- attack of OH⁻(aq) that breaks the Ti–O bond of Ti(OH)$_3$-OSi(OH)$_3$ (a cluster representing titanium silicate), 3 additional explicit water molecules, 1 M etchant, hydrolysis: r2SCAN-D4/SMD//B3LYP-D4 (remark: this method missed its lab check; includes the metal's uptake of water; the metal may hold too few waters; forms with a further bridge, which can be much lower, were left out) Gibbs energy of the reactant complex relative to the separated reactants (25 °C) -60.0 kJ/mol, Gibbs energy of the product complex relative to the separated reactants (25 °C) -36.8 kJ/mol
- amorphous InGaZnO4 of low density (5.53 g/cm³), O atom (bonded to 1 In, 1 Ga and 2 Zn; 2.55 Å from the defect) at interstitial H (charge -1; as H on metal; nearest metals Zn at 1.7 Å, Zn at 1.9 Å, Zn at 2.1 Å, Ga at 2.7 Å and Zn at 2.7 Å): HSE06 on r2SCAN geometries (remark: such values missed their lab check; a learned potential made the glass; usually not the lowest form at this charge) quadrupole coupling C_Q of ¹⁷O -4.17 MHz
- gaseous AsHMe2, name: dimethylarsine: ωB97M-V without VV10//ωB97X-D3(BJ) (remark: not checked against measurements) mean static electronic polarizability 9.01 Å³
- [Ru(C$_4$H$_4$O$_5$)(H$_2$O)$_4$]⁺ dissolved in water, octahedral, doublet, ligand bound by 1 alcohol O and 1 carboxyl O, protonated at carboxyl O; ligand, in any protonation state: L-malate: B3LYP-D4/C-PCM with no outer waters bond length from Ru to the ligand's alcohol O 1.911 Å, bond length from Ru to the ligand's carboxyl O 2.037 Å, shortest bond length from Ru to water 2.059 Å, longest bond length from Ru to water 2.143 Å
- bare W(110), reaction [C4H12NSi]* + Mo(NtBu)2(NMe2)2 → NMe2* + [C4H12NSi]Mo(NtBu)2(NMe2)* (Mo(NtBu)2(NMe2)2 = bis(tert-butylimido)bis(dimethylamido)molybdenum) at a full inhibitor layer of bis(dimethylamino)dimethylsilane (bound by SiMe2(NMe2)2 → SiC4H12N* + C2H6N*; 1.3 per nm²), 1.48 nm² cell: r2SCAN+rVV10 reacting Mo-N distance at the transition state (shorter of two) 2.38 Å, reacting Mo-N distance at the transition state (longer of two) 2.71 Å, reacting N-W distance at the transition state 2.61 Å
- aqueous cleavage of the Si-O bond of SiF3-OSi(CH3)3 (a cluster model of a silylated oxide or low-k film) by acid hydrolysis with H3O⁺, 3 additional explicit water molecules, 1 M etchant, associative mechanism: LC-ωPBE-D3(BJ)/SMD//B3LYP-D4 (remark: this method missed its lab check; the vibrations don't confirm a saddle) Gibbs energy of the fourth transition state relative to the separated reactants (Si-O breaks, 25 °C) 77.1 kJ/mol
- pristine Mo(110), reaction AlMe2(OiPr) → AlMe(OiPr)* + Me* (AlMe2(OiPr) = isopropoxodimethylaluminium), A = 1.12 nm² per cell: optB88-vdW//r2SCAN+rVV10 (remark: r2SCAN+rVV10 missed its lab check on barriers; a higher saddle may lie on the way) transition-state energy (relative to the separated reactants) -2.57 eV, largest barrier from a minimum on the path itself 0.07 eV
- gaseous WOF, name: fluorooxotungsten: ωB97M-V//ωB97X-D3(BJ) change in the cation's energy on relaxing from the neutral's geometry -0.64 eV
- dissociative attachment of a free electron to MoO$_2$I$_2$ (gas phase, products MoOI$_2$⁻ and O): r2SCAN-D4//ωB97X-D3(BJ) (remark: not checked against measurements) thermochemical threshold energy at 0 K 4.24 eV
- boron nitride (BN) (space group No. 216), C replacing N, charge state 0, total spin 1/2, approximate point group C3v: DD-PBE0 on HSE06 geometries net spin on all the B atoms 0.22 electrons, net spin on all the C atoms 0.37 electrons, net spin on all the N atoms 0.41 electrons
- perovskite-type SrSnO$_3$, (001)-oriented film under +1% biaxial strain, Pnma phase: r2SCAN+rVV10 (remark: not checked against measurements) effective coordination number of Sn 6, largest displacement of Sn from its ideal site 0.00 Å, largest displacement of O from its ideal site 0.42 Å
- N-incorporated SiO$_2$ on Si(001), added O atom (bonded to 2 Si at 1.63 Å with an angle of 135°; 1.9 Å into the amorphous SiO2 from the interface) at an N dangling bond (backed by two Si) with O in place of the N (charge 0; 1.9 Å into the amorphous SiO2 from the interface) in a stack: hybrid DFT (HSE06) (remark: one small model of the interface) intrinsic-atomic-orbital (IAO) charge of O (ground state) -0.92 e
- pair of neutral Fe and Ba atoms in vacuum, unrestricted formalism, lowest electronic state obtained: scalar-relativistic LDA (remark: unlike r2SCAN's) net number of unpaired spins (0.4 Å apart) 2, net number of unpaired spins (0.5 Å apart) 2
- Si2ON2 (space group Cmc21), Cu on Si's site: DD-RSH-CAM distance from the Cu atom to its nearest neighbour, O (charge +1) 1.78 Å, displacement of the Cu atom from the lattice site (charge +1) 0.31 Å, distance from the Cu atom to its nearest neighbour, O (charge 0) 1.80 Å, displacement of the Cu atom from the lattice site (charge 0) 0.32 Å, distance from the Cu atom to its nearest neighbour, O (charge -1) 1.80 Å, displacement of the Cu atom from the lattice site (charge -1) 0.13 Å
- N$_2$ adsorbed on H-terminated Si(111), with one H on each top Si atom, coverage 0.87 × 10¹⁴ cm⁻², molecular state: rev-vdW-DF2//r2SCAN+rVV10 (remark: not checked against measurements) adsorption energy (negative if bound) -0.07 eV
- slab model of the monoclinic HfO$_2$ ($\bar{1}$11) surface (P21/c, free-standing, 6 cation layers), 2 Hf replaced by In in the middle of the film, with 1 O vacancy, per 44 Å² cell, no adsorbates: r2SCAN on r2SCAN+rVV10 geometries (remark: not checked against measurements) solution energy (taking up bixbyite In2O3 and giving off monoclinic HfO2) 1.044 eV per In, magnitude of the change on doping in the vacuum-level step 0.12 eV
- (116)[1$\bar{1}$0] symmetric tilt grain boundary in WSi$_2$ with the C11b structure: RPBE (remark: not checked against measurements) grain boundary energy 1.089 J/m²
- monoclinic hafnium dioxide (space group No. 14), Mn replacing Hf, charge -1, spin 2, about C1 symmetry, nucleus: O with 2 Hf at 1.99 to 2.06 Å and 1 Mn at 2.15 Å, 2.15 Å from the atom with the most spin: r2SCAN on HSE06 geometries (remark: in a test radical the isotropic part was over 25% off the all-electron value) isotropic ¹⁷O hyperfine coupling a -15.5 MHz, axial ¹⁷O hyperfine coupling b (A∥ = a + 2b) -2.07 MHz
- Pd5InP (space group P4/mmm), r2SCAN structure: DFT (PBEsol) mean Fermi velocity 6.83 ×10⁵ m/s
- amorphous In-Ga-Zn oxide (In:Ga:Zn = 5:1:3), O atom (bonded to 2 In and 2 Zn; 3.85 Å from the defect) at interstitial H (charge -1; as a hydroxyl; nearest metals Ga at 2.4 Å, In at 2.4 Å, In at 2.7 Å, Ga at 2.9 Å and In at 2.9 Å): DFT (r2SCAN) (remark: such values missed their lab check; a learned potential made the glass; the structure isn't a minimum in HSE06; metals trap two of the electrons, and in HSE06 such forms are almost never as stable as charge +1; includes a lasting rearrangement of the glass) quadrupole coupling C_Q of ¹⁷O 1.88 MHz, field-gradient asymmetry η 0.77
- β-MoSi2 (space group P6222), interstitial Co: hybrid DFT (HSE06) distance from the Co atom to its nearest neighbour, Si (charge -1) 2.01 Å
- gas-phase ion-pair formation e⁻ + Ge(CH2tBu)Cl3 → GeCl3⁻ + CH2tBu⁺ (rearranged) + e⁻: B2GP-PLYP-D3(BJ)//ωB97X-D3(BJ) (remark: not checked against measurements) thermochemical threshold energy at 0 K 5.96 eV
- InGaZnO4 (R3m) with Sn on 4% of the Ga sites (4.9×10²⁰ cm⁻³), crystal with Ga and Zn in separate layers, periodic array of neutral dopants, at the undoped r2SCAN lattice, no spin-orbit coupling: DFT (r2SCAN) (remark: the same calculation in HSE06 missed its lab check) rise of the absorption edge (undoped host with as many electrons in rigid bands) 0.794 eV, optical effective mass (undoped host with as many electrons in rigid bands) 0.354 m_e, unscreened plasma energy (undoped host with as many electrons in rigid bands) 1.38 eV
- F⁻ + GeFCl$_2$⁺ ion-pair channel of gas-phase GeF$_2$Cl$_2$ under electron impact: PBE0-D3(BJ)//ωB97X-D3(BJ) (remark: not checked against measurements) thermochemical threshold energy at 0 K 10.68 eV